First-principles data

According to PBEsol, the ZrRuP(001) surface (space group #62) (t_film = 7.3 Å) has a surface energy of 2.6 J/m².